Simulation summary

Crystal	Symmetry	System	Theory	Result
Mg2Cd2STe3	Pmm2	-	PET-OMat-S (machine-learned potential)	incompressibility 37 GPa
Ca2Co2SiO7	P-421m, No. 113	-	r2SCAN	computed lowest unoccupied minus highest occupied band energy on the Brillouin-zone sampling grid (can exceed the band gap, 0 if smaller than 0.1 eV) 1.19 eV
ordered Ge0.9Si0.1	I-4m2, No. 119	-	PBEsol	minimum optical phonon frequency ω_min at the Γ point (imaginary modes negative) 59.02 cm^-1
WCr3O8	Pm	-1.5% biaxial strain in the (001) plane	PBE	electronic density of states near the Fermi level (within about 0.4 eV) 0.328 states/eV per atom; spin polarisation near the Fermi level 78.85 %; max. atomic spin moment ms 2.113 μB; elastic strain energy 3.305 meV per atom; average in-plane stress (σxx + σyy)/2 (tensile > 0) -3.258 GPa